Relaxed structures from a DFT study of interstitial Mg at the threading screw (c-type) dislocation in AlN (P63mc)

They can include metastable forms and reference structures, such as a clean host or a free molecule. Learned potentials proposed many of the starting structures, and made any amorphous part.

The defect in the dipole's cell (Al336MgN336, charge -1, net moment 1 μB), relaxed in r2SCAN:
673
Lattice="17.0646 -18.8737 2.4891 20.2065 18.8737 -2.4891 0 0 9.9566" pbc="T T T"
N 26.655 11.686 -1.404
N 17.399 11.661 -1.312
N 15.879 14.322 -1.282
N 20.48 11.683 -1.186
N 23.568 11.694 -1.22
N 18.943 14.391 -1.058
Al 14.236 9.894 -1.022
N 22.033 14.398 -1.018
Al 26.674 9.882 -0.865
Al 15.801 7.223 -0.825
Al 25.106 7.2 -0.755
Al 17.362 9.874 -0.756
Al 15.816 12.534 -0.805
Al 23.565 9.888 -0.683
Al 25.131 12.578 -0.657
N 20.477 17.098 -0.745
Al 17.341 4.503 -0.565
Al 23.558 4.488 -0.552
Al 18.902 7.183 -0.65
Al 22.007 7.184 -0.628
Al 20.463 9.879 -0.644
Al 18.919 12.572 -0.596
Al 22.024 12.579 -0.551
Al 20.447 4.492 -0.485
Al 17.37 15.256 -0.451
Al 20.477 15.268 -0.346
N 34.344 1.792 -0.178
N 4.912 4.507 -0.091
Al 1.803 0.881 0.13
Al 4.903 0.885 0.115
N 7.979 4.622 0.104
Al 14.105 -0.921 0.194
Al 26.483 -0.936 0.151
Al 35.951 0.871 0.197
N 9.334 2.084 0.185
Al 7.945 0.932 0.266
N 31.113 1.767 0.308
N 32.835 4.498 0.274
Al 32.787 0.842 0.394
N 9.598 7.216 0.4
Al 15.763 -3.582 0.49
Al 6.455 3.601 0.495
N 11.161 9.905 0.533
N 11.071 -4.504 0.611
N 11.157 4.513 0.59
N 29.791 -4.517 0.653
Al 29.602 -1.53 0.658
Al 11.062 1.509 0.679
N 29.715 4.522 0.692
Al 12.666 -3.528 0.83
Al 7.98 6.358 0.81
N 12.709 7.212 0.757
Al 26.592 -6.361 0.858
Al 28.06 -3.84 0.855
Al 9.448 3.782 0.89
N 28.186 7.201 0.882
N 14.264 9.903 0.88
N 12.869 1.969 1.036
Al 31.304 3.565 0.988
N 26.638 9.882 1.034
N 7.992 -4.484 1.073
N 28.102 1.86 1.074
N 26.581 4.533 1.091
N 14.276 4.558 1.093
N 15.816 7.211 1.076
N 25.07 7.204 1.142
N 17.376 9.88 1.141
N 15.848 12.565 1.087
Al 11.137 -6.287 1.192
N 31.415 -1.908 1.178
N 9.574 -1.733 1.242
Al 11.118 6.315 1.166
N 18.902 7.173 1.249
N 23.546 9.898 1.217
N 25.106 12.597 1.245
Al 9.578 -8.992 1.333
Al 29.752 -6.286 1.267
N 17.338 4.473 1.334
N 23.523 4.481 1.349
Al 29.777 6.294 1.297
N 21.99 7.182 1.273
Al 12.676 9.01 1.313
N 20.461 9.884 1.256
N 18.935 12.587 1.303
N 22.018 12.596 1.348
N 4.921 -4.476 1.369
N 20.432 4.47 1.416
N 17.422 15.289 1.442
Al 9.576 -3.616 1.527
N 6.445 -1.773 1.55
N 25.055 1.787 1.505
Al 28.173 3.662 1.516
Al 28.225 8.984 1.476
Al 14.237 11.7 1.477
Al 8.027 -6.3 1.566
N 15.759 1.749 1.57
N 18.865 1.768 1.649
N 21.967 1.771 1.64
Al 12.7 3.689 1.558
Al 14.234 6.35 1.573
Al 26.649 6.317 1.63
Al 15.791 9.008 1.624
N 20.492 15.295 1.552
Al 31.375 -3.643 1.662
N 3.371 -1.772 1.701
N 34.417 -1.768 1.708
Al 29.586 1.016 1.672
Al 25.107 8.988 1.722
Al 26.664 11.651 1.68
Al 17.333 6.295 1.808
Al 23.55 6.291 1.845
Al 18.904 8.976 1.805
Al 22.009 8.981 1.838
Al 17.369 11.665 1.767
Al 15.837 14.341 1.781
Al 6.484 -3.608 1.937
N 20.381 -0.926 1.946
N 23.436 -0.932 1.939
Al 15.766 3.608 1.907
Al 25.095 3.609 1.914
Al 20.445 6.285 1.903
Al 20.47 11.672 1.892
Al 23.57 11.68 1.859
N 17.28 -0.931 1.976
N 26.356 -0.91 1.991
N 1.802 0.923 2.031
N 4.907 0.932 2.021
Al 18.935 14.358 2.024
Al 3.377 -3.603 2.105
N 14.082 -0.976 2.114
N 7.952 0.947 2.131
Al 26.598 0.908 2.116
N 35.947 0.924 2.094
Al 18.877 3.598 2.059
Al 21.988 3.596 2.059
Al 22.033 14.369 2.061
N 18.856 -3.617 2.241
N 21.964 -3.622 2.241
Al 7.892 -0.88 2.243
Al 10.674 -0.702 2.219
N 29.166 -0.704 2.168
Al 14.129 0.949 2.183
Al 17.306 0.91 2.321
Al 20.42 0.907 2.336
Al 23.528 0.907 2.29
N 32.767 0.938 2.301
Al 20.506 17.062 2.329
N 18.864 -14.383 2.362
N 20.419 -6.304 2.424
N 15.745 -3.62 2.385
N 25.076 -3.629 2.363
Al 32.776 -0.977 2.395
Al 1.818 -0.913 2.417
Al 4.908 -0.91 2.364
Al 35.972 -0.92 2.436
N 10.979 1.015 2.448
N 6.474 3.626 2.402
N 15.738 -14.39 2.474
N 17.31 -11.698 2.538
N 20.422 -11.685 2.497
N 18.868 -8.998 2.524
N 21.974 -8.984 2.547
N 17.313 -6.305 2.49
N 23.535 -6.313 2.506
N 23.519 -11.646 2.608
N 15.765 -9.008 2.646
Al 18.844 -1.785 2.643
Al 21.924 -1.787 2.637
N 14.201 -11.685 2.725
N 25.096 -8.996 2.723
N 14.209 -6.342 2.698
N 12.637 -3.681 2.735
N 28.17 -3.709 2.7
Al 27.848 -1.855 2.706
Al 15.729 -1.769 2.72
Al 24.94 -1.786 2.717
Al 3.354 1.78 2.706
N 9.552 3.706 2.75
N 8.025 6.335 2.71
N 26.642 -6.329 2.759
Al 6.438 1.79 2.794
Al 17.314 -15.305 2.92
Al 20.421 -15.297 2.882
N 12.648 -8.994 2.904
Al 20.414 -4.485 2.89
Al 34.385 1.742 2.881
N 31.302 3.694 2.876
N 11.086 -11.677 3.024
Al 17.319 -4.484 2.959
Al 23.516 -4.491 2.953
Al 4.907 4.487 2.985
Al 14.205 -15.319 3.111
Al 18.873 -12.604 3.055
Al 21.969 -12.586 3.091
Al 20.423 -9.891 3.112
Al 18.875 -7.191 3.067
Al 21.97 -7.18 3.082
N 11.091 -6.304 3.092
Al 9.492 1.862 3.057
N 11.158 6.289 3.066
Al 15.77 -12.611 3.169
Al 17.33 -9.908 3.159
Al 23.513 -9.867 3.219
N 9.541 -8.989 3.232
Al 15.788 -7.212 3.2
N 29.798 -6.251 3.169
Al 14.241 -4.542 3.179
Al 26.604 -4.515 3.227
Al 7.976 4.533 3.236
N 29.74 6.312 3.198
N 12.711 8.984 3.213
Al 14.231 -9.9 3.347
Al 25.067 -7.194 3.256
Al 12.724 -1.959 3.32
Al 32.898 4.525 3.326
Al 12.672 -12.595 3.423
N 9.435 -3.722 3.396
Al 31.365 1.946 3.444
N 28.088 3.745 3.406
N 28.197 8.994 3.375
N 14.272 11.687 3.375
Al 26.638 -9.862 3.465
Al 12.683 -7.207 3.491
N 7.968 -6.327 3.467
N 29.63 1.358 3.529
N 12.666 3.532 3.455
N 14.247 6.278 3.467
N 26.609 6.341 3.529
Al 9.567 7.208 3.47
N 15.811 8.979 3.523
Al 11.128 -9.898 3.644
Al 28.2 -7.162 3.564
N 31.438 -3.56 3.563
N 25.088 8.999 3.621
Al 11.129 9.913 3.611
N 26.648 11.672 3.58
Al 11.107 -4.518 3.678
Al 29.77 -4.434 3.743
Al 11.074 4.51 3.688
N 17.346 6.268 3.708
N 23.535 6.278 3.747
N 18.921 8.961 3.703
N 22.009 8.978 3.739
N 17.404 11.648 3.661
N 15.914 14.311 3.665
N 6.447 -3.573 3.847
N 10.969 -1.361 3.811
N 15.78 3.564 3.798
N 25.066 3.583 3.822
Al 29.756 4.513 3.766
N 20.447 6.266 3.802
Al 12.663 7.204 3.846
N 20.483 11.677 3.792
N 23.567 11.697 3.759
Al 9.575 -7.211 3.852
N 18.963 14.375 3.923
N 3.366 -3.573 4.005
Al 29.562 -0.525 4.035
N 26.58 0.884 3.99
N 18.879 3.571 3.957
N 21.977 3.571 3.959
Al 28.216 7.202 3.954
Al 14.228 9.897 3.957
N 22.044 14.396 3.961
N 7.917 -0.861 4.089
N 14.118 0.867 4.097
Al 28.017 2.035 4.144
Al 14.195 4.494 4.147
Al 26.668 9.876 4.117
Al 7.981 -4.595 4.19
Al 9.296 -2.053 4.217
N 17.299 0.876 4.214
N 20.416 0.878 4.236
N 23.515 0.875 4.192
Al 26.61 4.582 4.199
Al 15.776 7.194 4.152
Al 25.09 7.216 4.226
Al 17.356 9.862 4.22
Al 15.828 12.53 4.16
N 20.531 17.097 4.231
N 1.838 -0.876 4.313
N 4.904 -0.873 4.262
N 36.052 -0.87 4.324
N 33.044 -0.841 4.294
Al 12.452 1.77 4.252
Al 18.891 7.177 4.327
Al 20.459 9.875 4.334
Al 23.56 9.893 4.297
Al 25.132 12.58 4.322
Al 4.922 -4.505 4.448
Al 17.311 4.493 4.41
Al 23.54 4.497 4.43
Al 21.998 7.186 4.351
Al 18.923 12.56 4.384
Al 22.025 12.579 4.428
N 18.873 -1.816 4.541
N 21.969 -1.816 4.538
Al 20.433 4.49 4.494
Al 17.395 15.243 4.519
N 15.796 -1.827 4.614
N 25.065 -1.813 4.616
N 28.164 -1.785 4.598
N 3.385 1.81 4.606
Al 15.702 1.805 4.591
Al 25.091 1.805 4.604
Al 20.491 15.266 4.629
Al 6.451 -1.806 4.689
Al 31.526 -1.824 4.657
N 6.522 1.813 4.695
Al 18.858 1.805 4.719
Al 21.98 1.803 4.716
N 17.313 -15.27 4.819
N 20.428 -15.264 4.782
N 20.428 -4.506 4.79
Al 3.378 -1.81 4.787
Al 34.515 -1.824 4.768
N 34.43 1.823 4.781
N 17.323 -4.513 4.858
N 23.549 -4.508 4.854
N 9.701 1.863 4.915
N 4.938 4.498 4.887
N 14.194 -15.277 5.006
N 18.876 -12.585 4.955
N 21.986 -12.57 4.992
N 20.433 -9.888 5.013
N 18.878 -7.202 4.967
N 21.99 -7.191 4.983
Al 17.337 -0.882 5.049
Al 20.423 -0.884 5.028
Al 23.516 -0.874 5.042
N 15.761 -12.588 5.069
N 17.327 -9.906 5.059
N 23.543 -9.871 5.118
N 15.786 -7.235 5.099
N 14.265 -4.621 5.074
N 26.691 -4.487 5.116
Al 26.655 -0.886 5.053
Al 1.826 0.883 5.108
Al 4.941 0.883 5.104
N 8.056 4.521 5.126
Al 17.307 -17.102 5.231
N 14.212 -9.887 5.246
N 25.111 -7.192 5.152
N 12.915 -2.081 5.153
Al 14.303 -0.926 5.223
Al 8.133 0.926 5.195
Al 35.994 0.875 5.175
N 32.89 4.579 5.227
N 12.658 -12.549 5.316
Al 18.882 -3.582 5.32
Al 21.983 -3.583 5.315
N 31.448 2.015 5.292
Al 18.872 -14.402 5.44
N 26.673 -9.875 5.364
N 12.653 -7.211 5.392
Al 25.085 -3.575 5.447
Al 32.918 0.896 5.386
N 9.609 7.201 5.368
N 11.097 -9.889 5.543
N 28.245 -7.181 5.459
Al 20.43 -6.281 5.503
Al 15.789 -3.597 5.45
Al 6.479 3.584 5.489
N 11.158 9.89 5.511
Al 15.768 -14.41 5.551
Al 17.33 -11.706 5.616
Al 20.424 -11.691 5.575
Al 18.881 -8.992 5.602
Al 21.975 -8.976 5.628
Al 17.338 -6.291 5.564
Al 23.534 -6.277 5.59
N 11.095 -4.508 5.576
N 29.829 -4.443 5.639
N 11.176 4.509 5.581
Al 23.513 -11.664 5.695
Al 15.796 -9.01 5.727
Al 11.193 -1.495 5.658
N 29.736 4.516 5.678
N 12.705 7.197 5.743
Al 14.238 -11.684 5.8
Al 25.084 -8.975 5.8
N 9.546 -7.202 5.752
Al 14.27 -6.353 5.792
Al 26.648 -6.269 5.822
Al 28.2 -3.455 5.768
Al 9.58 3.537 5.81
Al 8.019 6.302 5.781
Al 12.803 -3.775 5.864
N 28.186 7.213 5.855
N 14.265 9.885 5.856
Al 12.683 -9 5.983
N 9.387 -1.962 6.028
Al 29.748 1.413 5.955
N 27.981 1.989 5.979
Al 31.41 3.707 6.02
N 14.264 4.49 6.029
N 15.81 7.187 6.048
N 26.649 9.904 6.017
Al 11.128 -11.683 6.107
N 7.981 -4.551 6.094
N 26.585 4.569 6.097
N 25.07 7.219 6.124
N 17.382 9.857 6.117
N 15.872 12.511 6.058
Al 11.136 -6.306 6.158
Al 29.743 -6.24 6.234
N 12.679 1.743 6.195
Al 11.115 6.294 6.156
N 18.905 7.167 6.227
N 20.464 9.882 6.235
N 23.548 9.906 6.196
N 25.117 12.609 6.221
Al 9.579 -8.996 6.309
N 4.923 -4.471 6.348
N 17.339 4.474 6.313
N 23.533 4.472 6.329
Al 29.777 6.307 6.267
N 21.995 7.18 6.252
Al 12.676 8.997 6.291
N 18.939 12.578 6.284
N 22.023 12.599 6.328
N 20.439 4.467 6.394
Al 14.243 11.678 6.444
N 17.413 15.271 6.423
N 31.697 -1.909 6.499
N 25.098 1.74 6.51
N 15.808 1.776 6.495
Al 12.678 3.625 6.486
Al 14.228 6.305 6.526
Al 28.231 8.996 6.455
N 20.495 15.295 6.528
Al 8.022 -6.342 6.57
Al 9.556 -3.679 6.551
N 6.5 -1.744 6.584
N 18.886 1.769 6.62
N 21.99 1.763 6.618
Al 28.166 3.699 6.563
Al 26.648 6.344 6.622
Al 15.79 8.989 6.596
Al 31.42 -3.687 6.667
N 3.401 -1.768 6.687
N 34.588 -1.797 6.662
Al 25.112 9.004 6.703
Al 17.382 11.636 6.746
Al 26.687 11.686 6.658
Al 17.335 6.293 6.786
Al 23.557 6.288 6.823
Al 18.911 8.967 6.783
Al 22.015 8.982 6.816
Al 23.579 11.688 6.837
Al 15.877 14.257 6.782
Al 6.492 -3.603 6.917
N 20.43 -0.927 6.927
N 23.544 -0.936 6.933
Al 15.773 3.611 6.884
Al 25.11 3.592 6.889
Al 20.45 6.282 6.881
Al 20.476 11.671 6.871
N 26.764 -1.018 6.988
N 17.334 -0.931 6.953
N 1.828 0.924 7.01
N 4.952 0.934 7
Al 18.884 3.598 7.033
Al 21.997 3.591 7.038
Al 18.939 14.357 6.998
Al 22.04 14.373 7.038
N 17.33 -17.064 7.131
Al 3.387 -3.6 7.088
N 14.299 -0.938 7.086
Mg 30.254 -0.692 7.08
Al 26.711 0.895 7.107
N 35.983 0.922 7.082
N 8.159 0.981 7.116
N 18.877 -3.616 7.22
N 21.986 -3.623 7.214
Al 8.13 -0.943 7.188
Al 11.563 0.733 7.176
Al 14.354 0.89 7.194
N 18.88 -14.38 7.341
N 25.102 -3.64 7.338
Al 4.954 -0.907 7.347
Al 17.346 0.911 7.295
Al 20.441 0.907 7.315
Al 23.555 0.904 7.284
N 32.872 0.904 7.263
Al 20.502 17.057 7.315
N 20.429 -6.305 7.403
N 15.771 -3.622 7.356
N 11.282 -0.985 7.411
Al 1.853 -0.911 7.4
Al 33.077 -0.949 7.361
Al 36.057 -0.921 7.429
N 6.495 3.621 7.385
N 15.763 -14.373 7.451
N 17.321 -11.692 7.517
N 20.434 -11.688 7.476
N 18.876 -8.998 7.503
N 21.985 -8.992 7.527
N 17.323 -6.307 7.465
N 23.543 -6.309 7.489
N 23.544 -11.677 7.591
N 15.773 -8.999 7.626
Al 18.883 -1.785 7.624
Al 21.985 -1.789 7.611
Al 25.118 -1.784 7.648
N 14.22 -11.658 7.7
N 25.102 -9.002 7.696
N 14.226 -6.327 7.692
N 26.66 -6.34 7.709
N 12.698 -3.694 7.722
N 28.229 -3.672 7.691
Al 15.807 -1.786 7.741
Al 3.381 1.782 7.68
Al 6.51 1.772 7.728
N 9.608 3.687 7.716
N 8.037 6.341 7.673
N 29.687 1.175 7.808
Al 17.33 -15.3 7.897
Al 20.437 -15.297 7.859
N 12.652 -8.984 7.882
Al 17.336 -4.489 7.933
Al 20.431 -4.484 7.868
Al 23.534 -4.482 7.939
Al 34.407 1.757 7.871
N 31.33 3.66 7.913
Al 18.881 -12.602 8.034
N 11.095 -11.663 8.009
Al 18.883 -7.191 8.045
Al 12.756 -1.848 8.018
Al 4.917 4.478 7.966
Al 14.23 -15.293 8.075
Al 15.781 -12.599 8.146
Al 21.981 -12.595 8.072
Al 17.336 -9.903 8.139
Al 20.43 -9.894 8.091
Al 21.978 -7.184 8.06
N 11.096 -6.277 8.059
N 29.788 -6.297 8.137
Al 26.63 -4.526 8.15
N 11.162 6.307 8.057
Al 23.526 -9.885 8.193
N 9.545 -8.969 8.211
Al 15.799 -7.206 8.187
Al 25.08 -7.197 8.22
Al 14.271 -4.524 8.206
Al 8.004 4.544 8.165
N 29.74 6.299 8.165
N 12.716 8.989 8.191
Al 14.239 -9.883 8.328
Al 28.203 -1.96 8.314
Al 31.265 1.827 8.326
Al 9.517 1.966 8.307
Al 32.913 4.504 8.338
N 14.278 11.675 8.348
Al 12.7 -12.552 8.406
Al 26.637 -9.879 8.44
N 9.587 -3.517 8.449
N 28.158 3.615 8.449
N 12.818 3.729 8.356
N 14.288 6.332 8.427
N 28.199 8.989 8.354
Al 12.687 -7.194 8.464
Al 28.193 -7.182 8.542
N 8.008 -6.269 8.464
N 31.478 -3.792 8.526
N 26.631 6.306 8.516
Al 9.567 7.206 8.454
N 15.825 8.994 8.498
Al 11.129 -9.883 8.625
Al 11.144 4.521 8.646
N 25.097 8.993 8.6
Al 11.127 9.895 8.591
Al 11.18 -4.497 8.675
Al 29.786 -4.506 8.719
N 17.36 6.277 8.689
N 23.545 6.271 8.723
N 18.924 8.967 8.684
N 22.012 8.977 8.716
Al 9.592 -7.19 8.843
N 6.475 -3.558 8.807
N 29.9 -1.414 8.829
N 11.277 1.379 8.781
N 15.811 3.577 8.795
N 25.08 3.562 8.784
Al 29.777 4.507 8.755
N 20.455 6.268 8.781
Al 12.68 7.215 8.813
N 18.897 3.571 8.933
N 21.989 3.568 8.937
Al 28.224 7.193 8.939
N 3.38 -3.571 8.986
N 26.664 0.821 9.01
N 14.331 0.87 9.042
Al 8.062 -4.485 9.147
N 8.138 -0.86 9.103
Al 28.332 1.791 9.09
Al 14.276 4.599 9.145
N 4.955 -0.873 9.239
N 33.005 -0.892 9.224
N 17.352 0.876 9.194
N 20.435 0.876 9.214
N 23.537 0.87 9.178
Al 12.953 2.061 9.18
Al 26.648 4.515 9.163
Al 31.56 -2.041 9.258
Al 9.807 -1.762 9.262
N 1.843 -0.88 9.297
N 36.028 -0.887 9.327
Al 4.949 -4.492 9.424
N 24.996 -1.857 9.53
N 18.84 -1.816 9.523
N 21.936 -1.826 9.505
Al 6.556 -1.8 9.603
N 15.712 -1.812 9.642
N 3.354 1.81 9.58
N 6.444 1.829 9.624
Al 15.807 1.81 9.631
Al 25.142 1.795 9.563
Al 18.891 1.807 9.705
Al 21.999 1.802 9.696
N 17.324 -15.266 9.797
N 20.44 -15.263 9.759
N 17.295 -4.506 9.836
N 20.411 -4.507 9.768
N 23.521 -4.521 9.838
Al 3.404 -1.807 9.758
Al 34.474 -1.835 9.771
N 18.876 -12.583 9.934
N 18.865 -7.199 9.946
N 12.531 -1.857 9.877
N 14.206 -15.273 9.978
N 15.762 -12.584 10.048
N 21.988 -12.578 9.972
N 17.318 -9.897 10.038
N 20.427 -9.89 9.991
N 21.975 -7.198 9.96
N 26.578 -4.659 10.045
Al 17.296 -0.881 10.038
Al 20.401 -0.888 10.003
Al 23.481 -0.894 9.995
N 23.532 -9.886 10.091
N 15.76 -7.206 10.084
N 25.077 -7.242 10.121
N 14.183 -4.519 10.097
N 27.85 -2.146 10.127
Al 17.328 -17.096 10.21
N 14.206 -9.885 10.227
N 12.66 -12.564 10.306
N 26.667 -9.884 10.344
Al 18.863 -3.582 10.298
Al 21.965 -3.585 10.295
Al 18.879 -14.4 10.418
N 12.638 -7.201 10.362
Al 25.069 -3.604 10.409
Al 15.774 -14.406 10.527
N 11.095 -9.888 10.522
N 28.229 -7.205 10.45
Al 17.325 -6.284 10.547
Al 20.42 -6.282 10.481
Al 17.328 -11.701 10.594
Al 20.425 -11.693 10.553
Al 18.875 -8.99 10.581
Al 21.969 -8.981 10.603
Al 23.521 -6.291 10.56
Al 23.515 -11.673 10.665
Al 15.784 -8.994 10.706
N 9.549 -7.193 10.739
Al 14.237 -11.685 10.784
Al 25.067 -9.003 10.778
Al 14.228 -6.298 10.763
Al 12.679 -8.991 10.961
Al 11.126 -11.687 11.082
N 17.299 -17.07 12.111
